DFT results

Crystal, Case, Method, Remark, Quadrupole coupling C_Q of ¹¹⁵In [MHz], Field-gradient asymmetry η
"In-Ga-Zn oxide (amorphous, 2:1:3 metal atomic ratio)", "In atom (bonded to 6 O at 2.08 to 2.33 Å), defect-free quenched configuration #5", r2SCAN, "such values missed their lab check, which had only other elements; a learned potential made the glass", 112, 0.68
amorphous indium-gallium oxide (2:1 In:Ga), "In atom (with a share of the trapped electrons; neighbours O at 2.21, 2.25, 2.31, 2.35 and 2.40 Å; nearest metal In at 2.84 Å; 5.91 Å from the defect) at interstitial H (charge -1; as a hydroxyl; nearest metals In at 2.5 Å, In at 2.6 Å, In at 2.7 Å, Ga at 2.8 Å and Ga at 3.1 Å)", LAK on r2SCAN geometries, "such values missed their lab check, which had only other elements; a learned potential made the glass; metals trap two of the electrons, and in HSE06 such forms are almost never as stable as charge +1; includes a lasting rearrangement of the glass", -246, 0.18